We ran r2SCAN+rVV10 on the (1-10) surface of Nb2S9 in P-1 (ending in S over S and 2 S, from the bulk band edges) and found that its E_vac − E_CBM is 3.8 eV.

We ran r²SCAN on the (0001) Gd6IrO12 surface in R-3 (outermost layer 3 O, subsurface 3 O and 3 Gd, from the bulk band edges) and found that its E_vac − E_CBM is 4.9 eV.

When the (001) chalcopyrite BeGeP2 surface (outermost layer half a plane of P, subsurface BeGe, from the bulk band edges) is calculated with HSE, the E_vac − E_CBM is 4.4 eV.

We ran r²SCAN on the (001) PtP2O6 surface in Pmna (outermost layer half a plane of O, subsurface 2 O and PtP2, from the bulk band edges) and found that its E_vac − E_CBM is 4.9 eV.